Computed values

At the PBE0-D3(BJ) on r2SCAN+rVV10 geometries level, one Ar atom in Hf2Si2O5N2 (amorphous) (at one cell's bottleneck, in a ring of 3 Hf, 1 Si, 3 N and 1 O atoms, centred 2.22 Å from the nearest atom of the undisturbed glass, closest contact Ar to N 2.50 Å) (remark: not checked against measurements; a learned potential made the glass) shows an Ea for permeation (highest transition state on the easiest route through the glass vs. the free gas) of 3.51 eV and a migration barrier from the lowest-energy site to the highest saddle point on the most favorable path through the glass of 3.29 eV.
According to r2SCAN+rVV10, one HF molecule in borosilicate glass with an atomic ratio B:Si = 4:15 (modeled as Si30B8O72) (remark: not checked against measurements; the glass is a bond-switching model; in some cells one of the path's saddles is unconfirmed, so the barrier may be too low) has a median permeation barrier over 5 cells (highest point on the lowest-barrier path through the glass, relative to the free gas) of -0.03 eV, a permeation activation energy EP including zero-point energy (highest point of the easiest path across the glass, gas-phase reference, 5-cell median) of 0.06 eV, a median diffusion activation energy ED (5 cells, maximum along the most favourable pathway through the glass, measured from the most stable site) of 0.62 eV and a diffusion barrier including zero-point energy, from the lowest-energy site to the top of the easiest path through the glass (median over 5 cells) of 0.62 eV.
At the r2SCAN+rVV10 level, one triplet O2 molecule in TiSi2O6 (amorphous) (at one cell's bottleneck, in a ring of 3 Ti, 4 Si and 7 O atoms, centred 2.33 Å from the nearest atom of the undisturbed glass, closest contact O to O 2.46 Å) (remark: not checked against measurements; a learned potential made the glass; the search can miss sites where the gas takes an electron or reacts) shows an Ea for permeation (highest transition state on the easiest route through the glass vs. the free gas) of 0.74 eV, a migration barrier from the lowest-energy site to the highest saddle point on the most favorable path through the glass of 1.00 eV and a change in the permeation barrier due to zero-point motion of 0.05 eV.
At the PBE0-D3(BJ) on r2SCAN+rVV10 geometries level, one H2O molecule in La2Si2O7 (amorphous) (at one cell's bottleneck, in a ring of 2 La, 3 Si and 5 O atoms, centred 1.6 Å from the nearest atom of the undisturbed glass, closest contact H to O 1.39 Å) (remark: not checked against measurements; a learned potential made the glass; bonds of the glass change; for the intact gas, which may also react with the glass; a lower path may be missing) shows an Ea for permeation (highest transition state on the easiest route through the glass vs. the free gas) of 0.98 eV and a migration barrier from the lowest-energy site to the highest saddle point on the most favorable path through the glass of 1.99 eV.